Simulation summary

## Ga₃In₃SSe₅, Ge_Ga defect (next to 1 In, 2 S and 1 Se) in a sheet, substitution level 1/9
r2SCAN+rVV10 results
remark: doubtful
WF: 4.74 eV

## Ag3Al4 (R-3m), (11-20) surface, 7.4 Å film
LDA results
WF: 4.26 eV

## Al₂CuMgPd₂Y₃ (No. 38), (110) facet, 3.8 Å thick
HSE06 results
WF: 2.81 eV

## L12 Rh₃Ta (No. 221), (111) facet, 8.9 Å thick
HSE06 results
WF: 4.84 eV

## Nb2MoReS8 (Imm2)
rVV10 results
density of electronic states g(E) within roughly 0.4 eV on either side of the Fermi level: 0.541 states/eV per atom

## Al₃Ga₂InP₆ (No. 156), V_Ga× defect (site 2 of 2), 48-atom simulation cell, with respect to the elemental phases
MACE-MPA-0 (machine-learned potential) results
ΔE_f: 3.13 eV

## CdSe (cadmium selenide) (No. 136), (101) facet, 11.2 Å thick
HISS results
E_vac − E_CBM: 4.06 eV
measured: CdSe (wurtzite, P63mc): electron affinity 4.95 eV (300 K)

## Ca₂FeO₆Re (No. 14), (010) facet, 5.5 Å thick
r2SCAN results
remark: doubtful
E_vac − E_CBM: 4.04 eV

## B₄Fe₇Ni (No. 38), V_Fe× defect (site 1 of 5), 36-atom simulation cell, with respect to the elemental phases
PBEsol results
ΔE_f: 2.15 eV

## ordered Cu₂ZnSiTe₀.₅Se₃.₅ (No. 1), distant dopant pair
r2SCAN results
binding energy E_b of the defect pair (negative for attraction): -0.037 eV

## AuBr₂I₃K₂ (No. 2)
PBEsol results
ΔE_f: -1.01 eV/atom

## Rb2Mo3As3 (P-6m2), K substituting for Rb (site 1 of 2), 1 in 8
r2SCAN results
ΔE_sub: 0.09 eV

## AuBiK₂ (No. 63)
HSE06 results
calculated largest energy gap near the Fermi level: 1.442 eV
calculated energy separation between the highest filled and lowest empty states: 1.442 eV

## BCa₃Ir₂ (No. 15), V_B× defect, 24-atom simulation cell, with respect to the elemental phases
LDA results
remark: doubtful: it includes the strain energy of another functional's geometry
ΔE_f: 1.87 eV

## Mn₂Os₂TaV₃ (No. 107)
MACE-MPA-0 (machine-learned potential) results
transverse elastic wave velocity in the polycrystal: 2.790 km s⁻¹
Debye temperature (elastic): 391.7 K

## rock-salt PbTe (Fm-3m), Mo substituting for Pb, 1 in 16
r2SCAN results
net spin magnetization integrated over the cell: 4 Bohr magnetons
maximum local spin moment: 3.164 Bohr magnetons

## ordered SnS₀.₅Se₁.₅ (No. 8), two-dimensional (2D) nanosheet, 2 monolayers
LDA results
remark: doubtful
ionization energy: 6.16 eV

## Bi₂Cd (No. 98), In_Cd defect, substitution level 1/8
PBEsol results
ΔE_sub: -0.08 eV

## TiTa6Nb2 (P-3m1)
MACE-MPA-0 (machine-learned potential) results
lowest zone-center optical phonon frequency (negative if imaginary): 46.85 cm-1

## GeHfN₂O (No. 9), (010) facet, 9.3 Å thick
HSE03 results
remark: doubtful: the cells may differ in a second way, such as a distortion that only some of them made, so their differences needn't come from the stated change
E_vac − E_CBM: 2.54 eV

## IrSiY₂ (No. 38), (010) facet, 8.3 Å thick
r2SCAN+D3(BJ)-ATM+SOC results
calculated band gap: 0.00 eV

## C₇Hf₂Zr₅ (No. 166), V_Zr× defect (site 1 of 3), 42-atom simulation cell, with respect to the elemental phases
r2SCAN results
ΔE_f: 9.82 eV

## Ba2Au4GaGe3 (P-4m2), neutral Ba vacancy, 30-atom cell
r2SCAN results
average displacement of first-nearest-neighbor atoms away from the defect site: -0.053 Å
largest atomic shift in the host crystal: 0.132 Å

## Cs2SnHgBr6 (R-3), neutral Hg-on-Cs antisite, 30-atom cell
r2SCAN results
calculated energy separation between the highest filled and lowest empty states: 0.000 eV